1. Al2As3Ga (P3m1, trigonal), (11-20) face, slab thickness = 6.0 Å: PBEsol surface energy 0.8 J/m²
2. AlCuPt2 (P4/mmm, tetragonal): PBEsol density of states within about 0.4 eV of the Fermi level 0.222 states/eV per atom